{"compound": "Sr2AuAl", "space_group": "R3m", "system": "neutral Al-on-Au antisite, 52-atom cell, from the pure elements", "method": "DFT-r2SCAN", "formation energy [eV]": 1.21}
{"compound": "Ca₂Au₄Ga₃Sn", "space_group": "P4̄m2, No. 115", "system": "neutral Sn-on-Ga antisite defect (Sn_Ga) (4-fold site), vs. pure elements, 30 atoms/cell", "method": "DFT-HSE06", "remark": "doubtful: it includes the strain energy of another functional's geometry", "formation energy [eV]": 0.28}